Computed values

PBEsol run on SrP2O6 (space group No. 162) finished: B0 = 152 GPa
rVV10 run on P2S3 (space group P-1) finished: B0 = 20 GPa
PBEsol run on HfSeH2 (space group No. 160) finished: B0 = 117 GPa
PBEsol run on Na4TlI5 (space group No. 71) finished: B0 = 17 GPa
PET-OMat-S+D3(BJ) (machine-learned potential) run on InAl3TeSe3 (space group No. 8) finished: B0 = 24 GPa
PBEsol run on MgLaRhGe2 (space group No. 119) finished: B0 = 102 GPa
SevenNet-0 (machine-learned potential) run on V2CuPd5 (space group No. 139) finished: B0 = 162 GPa
PBEsol run on fcc Ru finished: B0 = 345 GPa [measured: Ru (hcp, P63/mmc): bulk modulus = 320.8 GPa]
r2SCAN run on chalcopyrite BeSnP2 finished: B0 = 79 GPa
PBEsol run on GaInAl2O6 (space group No. 164) finished: B0 = 204 GPa
PET-OMAD-S (machine-learned potential) run on LuScTa2O8 (space group No. 3) finished: B0 = 133 GPa
MACE-MPA-0+D3(BJ) (machine-learned potential) run on K2CaSnO4 (space group No. 10) finished: B0 = 79 GPa
PET-OMat-S (machine-learned potential) run on TiNb2Si2 (space group No. 127) finished: B0 = 174 GPa
PET-OMAD-S (machine-learned potential) run on zinc-blende CdTe (space group F-43m) finished: B0 = 41 GPa [measured: bulk modulus = 44.5 GPa (zincblende)]
PBEsol run on Cs2MgPbSeS3 (space group No. 8) finished: B0 = 22 GPa
PET-MAD-S 1.6+D3(BJ) (machine-learned potential) run on SiGe3Te4I4 (space group No. 1) finished: B0 = 16 GPa
r2SCAN run on Sc3Y2N5 (space group No. 71) finished: B0 = 191 GPa
PBEsol run on CsKSe (space group No. 129) finished: B0 = 16 GPa
PBEsol run on NbPdAl (space group No. 107) finished: B0 = 181 GPa
HSE06 run on CdCo2O3 (space group No. 156) (remark: not the ground state) finished: B0 = 127 GPa
PBEsol run on YCo2Zn (space group No. 160) finished: B0 = 101 GPa
SevenNet-0 (machine-learned potential) run on WCrSi2C4 (space group P3m1) finished: B0 = 211 GPa
PBEsol run on InAlS2 (space group I4/mcm) finished: B0 = 40 GPa
PBEsol run on Na2TeBr4I2 (space group No. 12) finished: B0 = 13 GPa
PET-OMat-S (machine-learned potential) run on Pb7SSe5Te (space group No. 160) finished: B0 = 42 GPa
rVV10 run on CeNI (space group No. 129) finished: B0 = 39 GPa
PET-OMat-S (machine-learned potential) run on La2NiZnC (space group No. 123) finished: B0 = 80 GPa
PBEsol run on AlVO4 (space group No. 216) finished: B0 = 99 GPa
PET-MAD-S 1.6 (machine-learned potential) run on MgCd3Zn2Se6 (space group No. 156) finished: B0 = 51 GPa
PET-OMat-S (machine-learned potential) run on MgSn3Se4 (space group No. 65) finished: B0 = 49 GPa
PBEsol run on Ga4GeO4 (space group No. 82) finished: B0 = 77 GPa
MACE-MPA-0 (machine-learned potential) run on BaAg2Sn3 (space group P6/mmm) finished: B0 = 39 GPa